DFT results

formula  space group  system  functional  remark  result
Ir interstitial in a-SiBCN with 8% H  -  q = +1, average of the lowest-energy sites of the cells  r²SCAN  this method missed its lab check; the glass is a bond-switching model; the guest binds to a flaw of the glass in some cells; an electronic state is unsure  distance from Ir to its nearest neighbor 2.03 Å
an extra Ir atom in amorphous MgSiO3  -  charge +1, mean over cells' lowest sites  r²SCAN  this method missed its lab check; a learned potential made the glass  distance from Ir to its nearest neighbor 1.94 Å
an extra Ir atom in amorphous Ta2O5  -  charge -1, mean over cells' lowest sites  r²SCAN  this method missed its lab check; a learned potential made the glass  distance from Ir to its nearest neighbor 2.01 Å
Nb  Im-3m  Nb-site Ir impurity at the edge dislocation (b = 1/2⟨111⟩), Burgers vector b = 1/2⟨111⟩, ξ = ⟨112⟩, glide on (110), linear defect density of 1 per 8.0 Å  GGA-PBEsol  -  d_NN(Ir) in the bulk 2.79 Å; q_Löwdin(Ir), bulk 0.27 e
single interstitial Ir atom in a-GeSe  -  q = 0, average of the lowest-energy sites of the cells  r²SCAN  this method missed its lab check; a learned potential made the glass; charge or spin leaves the guest in some cells; an electronic state is unsure  distance from Ir to its nearest neighbor 2.38 Å